First-principles data

We ran HSE06 on Cs$_{2}$LiCoC$_{6}$N$_{6}$ (Fm-3m, cubic) and found that its cell parameter a is 10.53 Å, its calculated density is 2.773 g/cm³ and its average nearest-neighbor distance is 1.596 Å.